Ti2N2O in Cmc21, neutral native N interstitial, 30-atom cell by LDA => net spin moment of the cell 1 μB, largest spin moment on one atom 0.206 μB
Ta3Nb3P4N2 in P1 by PBEsol => formation energy -0.89 eV/atom
(10-10)-oriented ordered ZnS0.5Se0.5 surface in P63mc, 13.4 Å film by PBE0@PBE => electron affinity 3.22 eV
HfMoZrTi2N5 in Cm by PBEsol (remark: doubtful: the cell and its end members may not have kept one structure) => energy of mixing from Hf2ZrTi2N5 and Mo2ZrTi2N5 in the C2/m structure -3.520 meV/atom
Zr2PtCu, (110) film, about 9 Å thick, with Ag for the outermost Cu by PBEsol => density of states within about 0.2 eV of the Fermi level 0.912 states/eV per atom
AgAl in R-3m by PW91 => density of states within about 0.2 eV of the Fermi level 0.294 states/eV per atom
ScSbSeTe2 in R3m, neutral Te vacancy (next to 3 Sc), under -1% of biaxial strain in the (0001) plane (on the ordered crystal's own axes), 35-atom cell, from the pure elements by PET-OMat-S (machine-learned potential) => formation energy 1.55 eV
ordered Ge0.5Si2.5N4 in Pm, C on the N site (site 1 of 8), 1 in 24 by PBE => net spin moment of the cell 1 μB, largest spin moment on one atom 0.356 μB